First-principles data

With r2SCAN meta-GGA, we obtain for Ti2BiAs in P63/mmc a density of states at the Fermi energy of 0.39 per eV per atom.
With r2SCAN+U, we obtain for Rb2CoTe3O12 in P-1 a ΔE_f of -1.33 eV/atom.
With the study of a defect (r2SCAN+rVV10, along one configuration coordinate), we obtain for a C atom occupying a N lattice site in HfZrN2IBr in P2 a defect electron-phonon coupling strength (Huang-Rhys S) of 4.8 and an acceptor-related photoluminescence bandwidth (room temperature) of 0.33 eV.
Calculations on Mo2N in P63/mmc with r2SCAN meta-GGA yield a ρ_calc of 9.48 g/cc, a decomposition energy ΔE_d (compound minus competing phases) of 19 meV atom⁻¹, a cohesive energy E_c of 5.69 eV/atom and a density of states at the Fermi energy of 0.80 per eV per atom. Experiment gives Mo2N (fcc, Fm-3m) a density of 9.46 g/cm³.
With HSE06 hybrid DFT, we obtain for the magnesium chromium nitride MgCr2N3 in P-3m1 a calculated band gap E_g of 0.00 eV.
With r2SCAN+rVV10, we obtain for the Cs-Pt-Sn compound Cs3Pt4Sn2 in Fmm2 (remark: the magnetic order is undecided) a total magnetic moment per atom of 0.07 Bohr magnetons per atom.
With r2SCAN+rVV10, we obtain for a (100)-oriented surface of lithium magnesium tin selenide Li2MgSnSe4 in I-4 a specific surface energy of 0.64 J m⁻².
Calculations on Rb2ZrSb2Te6 in C2/m with r2SCAN+rVV10 yield a V/N of 38.2 A^3/atom.